Calculated properties

We ran PBEsol on HSE06 geometries on the (Ta$_{\mathrm{Hf}}$ + Ca$_{\mathrm{Hf}}$) complex in baddeleyite-type HfO$_2$ (charge 0, spin 1/2, about C1 symmetry, nucleus: Ta with 7 O at 1.87 to 2.24 Å, part of the defect, 3.85 Å from the atom with the most spin) (remark: transition-metal guests' couplings missed their lab check; this charge is never the stable one; the isotropic part lacks core polarization) and found that its axial ¹⁸¹Ta hyperfine coupling b (A∥ = a + 2b) is 0.09 MHz.